{"compound": "BiThPaO6", "space_group": "#44", "system": "(015) facet", "method": "r2SCAN meta-GGA", "E_surf [J/m^2]": 0.92}
{"compound": "CdSnSb2", "space_group": "I-42d", "system": "(312) surface", "method": "r2SCAN+rVV10", "E_surf [J/m^2]": 0.61}
{"compound": "Co2NiGa4", "space_group": "I4/mmm", "system": "(110) surface", "method": "r2SCAN meta-GGA", "E_surf [J/m^2]": 1.30}
{"compound": "GeO2", "space_group": "#227", "system": "(210) facet", "method": "r2SCAN meta-GGA", "E_surf [J/m^2]": 1.22}
{"compound": "CrAs", "space_group": "P4/nmm", "system": "(001) surface", "method": "r2SCAN meta-GGA", "E_surf [J/m^2]": 0.77}
{"compound": "zinc-blende MnN", "space_group": "#216", "system": "(331) facet, without spin polarization", "method": "DFT (PBEsol)", "E_surf [J/m^2]": 1.69}
{"compound": "La4Cr4O11", "space_group": "#6", "system": "(121) facet", "method": "r2SCAN+U", "E_surf [J/m^2]": 1.38}
{"compound": "CsRb2AuPb3Sn", "space_group": "#31", "system": "(201) facet", "method": "r2SCAN+rVV10", "remark": "may be polar", "E_surf [J/m^2]": 0.34}
{"compound": "inverse spinel MnFe2O4", "space_group": "#91", "system": "(001) facet", "method": "r2SCAN+U", "E_surf [J/m^2]": 1.06}
{"compound": "SrCaVWO6", "space_group": "#2", "system": "(013) facet", "method": "r2SCAN meta-GGA", "E_surf [J/m^2]": 1.41}
{"compound": "Sr2Ti2RuN5", "space_group": "Immm", "system": "(010) surface", "method": "r2SCAN meta-GGA", "E_surf [J/m^2]": 1.39}
{"compound": "Mn4Co", "space_group": "#166", "system": "(11-20) facet", "method": "r2SCAN meta-GGA", "E_surf [J/m^2]": 1.86}